Simulation summary

compound	space group	case	method	mean Au 4f7/2 binding energy with a core hole [eV]	range of the Au 4f7/2 binding energies over the sites [eV]
NdAuAs2	Cmme	element: Au	r2SCAN, with a core hole	83.92	0.00